## Ge_2O≡Ge dangling bond near the Ge(001)/SiO2 interface, 0.6 Å into the Ge from interface 1
HSE06 results
remark: one site in one model; shallow levels aren't counted
charge state of lowest formation energy with EF at the germanium valence band edge: 1 e
thermodynamically stable charge state for EF at the Ge CBM: -1 e